DFT results

According to HISS + transition-state theory with r2SCAN prefactors, V_O–H complex with a single H in a-InGaZnO4 (quenched at 270 K/ps) (mean across sites) (remark: a learned potential made the glass; not checked against measurements; in r2SCAN it would probably ionise first at some sites) has an order of magnitude (log10) of the per-second rate of the lowest-barrier H hop among the metals at 100 °C, charge state +1 of -8.0, an order of magnitude (log10) of the per-second rate of the lowest-barrier H hop among the metals at 250 °C, charge state +1 of -1.8 and an order of magnitude (log10) of the per-second rate of the lowest-barrier H hop among the metals at 400 °C, charge state +1 of 1.6.